Calculated properties

Within B2GP-PLYP-D3(BJ)//ωB97X-D3(BJ), the capture of a free electron by vapor-phase GaCl2(NH3) with dissociation to GaCl2⁻ + NH3 (remark: not checked against measurements) is found to have a thermodynamic threshold energy at 0 K of -2.10 eV. Within HSE06-D3//r2SCAN+rVV10, XeF2 on fluorinated monoclinic HfO2(-111) with 18.3 F/nm² (molecularly adsorbed at 0.76 per nm²) (remark: not checked against measurements; the surface is metastable, as it has a lower form; a bond of the surface opens) is found to have an adsorption energy E_ads (negative = exothermic) of -0.99 eV. Within rev-vdW-DF2, HCl on the Co/Si-terminated (100) surface of CoSi is found to have a vibrational zero-point energy change accompanying adsorption of 0.04 eV, a net atoms-in-molecules (AIM) charge of the adsorbate of 0.03 e, an adsorption-induced work function change at a coverage of one adsorbate per 1.17 nm² of -0.36 eV and a maximum harmonic vibrational wavenumber of the adsorbate of 2687 cm⁻¹. Within DFT-r2SCAN, Se on N's site in wurtzite GaN (P63mc) (in its lowest form at each charge) (remark: not checked against measurements) is found to have a relaxation volume in charge state +1 with the Fermi level at the valence band maximum of 16.7 Å3, a charge-state +1 relaxation volume, Fermi level pinned to the conduction band edge of 22.4 Å3, a rate of change of the formation energy with equibiaxial tensile strain in (001), charge +1, Fermi level at the top of the valence band of -336 meV/% and a ∂E_form/∂ε for [100] uniaxial loading with free lateral relaxation, tensile strain positive, charge +1, Fermi energy at the VBM of -113 meV/%. Re-atom loss from Re(OH)⁻ to give OH⁻ in the gas phase was studied in ωB97M-V//ωB97X-D3(BJ) (remark: not checked against measurements; includes a large, rough spin-orbit shift), where its 0 K dissociation energy equals 2.54 eV. A free-standing 0.95 nm thick (110) film of Ir (Fm-3m) (7 atomic layers) was studied in RPBE on rescaled r2SCAN geometries, where its density of states at the Fermi level equals 1.47 states/(eV atom). Within HISS + one-dimensional multiphonon theory with HSE06 coupling, Au on Ga's site in InGaZnO4 (P2/m) (with its cations ordered, net spin 0 μB at charge 0 and 1 μB at charge -1) (remark: such values missed their lab check badly, and real capture can be far faster) is found to have a direct multiphonon electron capture cross-section at room temperature, charge state 0 of 1.2e-15 cm². Within scalar-relativistic r2SCAN, a pair of neutral O and Te atoms in vacuum (lowest state identified, spin-unrestricted SCF) is found to have a ⟨S²⟩(R = 1.1 Å) of 2.01, a ⟨S²⟩(R = 1.2 Å) of 2.01, a ⟨S²⟩(R = 1.3 Å) of 2.01, a ⟨S²⟩(R = 1.4 Å) of 2.01, a ⟨S²⟩(R = 1.5 Å) of 2.01 and a ⟨S²⟩(R = 1.6 Å) of 2.01. Within RPBE on r2SCAN geometries, one impact of a neutral 25 eV Ar atom on clean (110)-oriented molybdenum surface (incident along the normal, aimed at a point 0.1 Å from the middle of the widest gap between the top atoms, on a line that passes 1.56 Å from Mo at the top and 1.72 Å from Mo at the top, slab at 0 K, at the moment of the greatest force on the projectile) (remark: not checked against measurements; one trajectory, not a mean) is found to have a potential energy with respect to the substrate at rest and the projectile at infinite separation of 14.65 eV. Within PBEsol on r2SCAN+rVV10 geometries, a freestanding ZrO2 membrane with (101) faces and 8 cation layers, derived from the polar oIII polymorph (Pca2_1) (polar c axis, coverage of 5 H2O per 37 Å² on each face) (remark: not checked against measurements; includes the effect of the field from its faces' net charge; it may have no barrier to the lower form; only metastable) is found to have a surface excess energy per unit area relative to the parent crystal and gaseous H2O at 0 K, averaged over both sides of -0.631 J/m^2 and a ΔE vs. bulk m-phase (P21/c) and free H2O at 0 K of -130.4 meV per cation. Within ωB97M-V//ωB97X-D3(BJ), SnCl4⁺ → Cl⁺ + SnCl3 in the gas phase (remark: not checked against measurements) is found to have a 0 K dissociation energy of 5.28 eV. aluminum-doped HfO2, antipolar orthorhombic phase (Pbca), 6.25% of cation sites doped, 1.56% of oxygen sites vacant as compensation (lattice-matched to the polar phase's (111) plane under -1% biaxial strain, own minimum-energy orientation, cation disorder from a single Hf30Al2O63 SQS) was studied in DFT-r2SCAN (remark: not checked against measurements), where its theoretical band gap Eg (counting any defect levels) equals 4.21 eV.